[ωB97X-D3(BJ)] gaseous LaH(OiPr)2, name: hydridodiisopropoxolanthanum: Hirshfeld charge on La = 0.90 e, Hirshfeld partial charge on the terminal hydrogen bound to the central lanthanum = -0.30 e, Hirshfeld charge on each isopropoxo ligand = -0.30 e